First-principles data

[LDA] argutite (GeO2) (remark: doubtful: it includes the strain energy of another functional's geometry): relative energy E_rel (reference: C2/c structure) = -206.1 meV/atom
[PBEsol] fluorite-type SiO2 (space group Fm-3m): relative energy E_rel (reference: C2/c structure) = 1067 meV/atom
[PBE] Nb2O5 (space group P21/m) (remark: doubtful: it includes the strain energy of another functional's geometry): relative energy E_rel (reference: C2/c structure) = 47.66 meV/atom